Calculated properties

## one K atom on free-standing monolayer 1T-PtSe2 with one Pt vacancy
HSE06+rVV10 on r2SCAN+rVV10 geometries results
remark: not checked against measurements; the highest hop lies on one face, not in the crossing
penetration barrier from above, relative to the landing site: 1.34 eV
penetration barrier from below, relative to the landing site: 1.51 eV

## anatase TiO2 (I41/amd), Fe on Ti's site, charge 0, spin 2, about D2d symmetry
PBEsol on HSE06 geometries results
N↑ − N↓ summed over all Fe atoms: 3.14 electrons
N↑ − N↓ summed over all O atoms: 0.69 electrons
N↑ − N↓ summed over all Ti atoms: 0.17 electrons